## isolated neutral Cu–Rb diatomic system, lowest-lying state found, measured from the free-atom dissociation limit
scalar-relativistic LDA results
remark: not checked against measurements
interaction energy at a separation of 0.6 Å: 962.2 eV
interaction energy at a separation of 0.7 Å: 543.7 eV
interaction energy at a separation of 0.8 Å: 305.6 eV
interaction energy at a separation of 0.9 Å: 179.6 eV
interaction energy at a separation of 1 Å: 109.7 eV
interaction energy at a separation of 1.1 Å: 68.73 eV